DFT results

crystal; space group; method; mean separation ⟨d⟩ between tantalum and its 8 closest neighbors [Å]
WTa6; #12; r²SCAN; 2.850
ScTa6Nb2; #71; r²SCAN; 2.879
Ta5Fe; #12; r²SCAN; 2.811
Ta2PtGe2; #12; r²SCAN; 2.800
NbTaMo7; #42; r²SCAN; 2.779